Calculated properties

[PBEsol on r2SCAN+rVV10 geometries] free-standing (110) slab of tetragonal (P42/nmc) Hf₀.₅Zr₀.₅O₂ with 4 cation layers, indexed on a 3.6 × 3.6 × 5.2 Å cell, Hf and Zr in alternate planes, bare, held to its symmetry (remark: not checked against measurements): energy of the uncleaved crystal above the bulk monoclinic phase (space group P21/c) = 106.6 meV per cation
[LDA on r2SCAN+rVV10 geometries] unsupported (100) nanosheet comprising 3 cationic layers of orthorhombic Pca21-HfO₂, polar axis c, bare (remark: not checked against measurements): energy of the uncleaved crystal above the bulk monoclinic phase (space group P21/c) = 48.6 meV per cation
[PBEsol on r2SCAN+rVV10 geometries] free-standing (112) slab of tetragonal (P42/nmc) ZrO₂ with 8 cation layers, indexed on a 3.6 × 3.6 × 5.2 Å cell, with 1 × (O replaced by 2 Cl) on each face per 37 Å² cell (remark: not checked against measurements): energy of the uncleaved crystal above the bulk monoclinic phase (space group P21/c) = 78.7 meV per cation